Task: estimate the r2SCAN result for H-decorated O vacancy near the interface of amorphous Hf₀.₅Zr₀.₅O₂ on amorphous SiO₂ (a-Hf₀.₅Zr₀.₅O₂ side of interface 1, d = 0.3 Å) (remark: one site in one model; a lower structure may be missing; not checked against measurements).
Answer: hydrogen binding energy with respect to interstitial H 4.0 Å into amorphous SiO₂ (positive = bound), Fermi level in the middle of the amorphous Hf₀.₅Zr₀.₅O₂ band gap 1.33 eV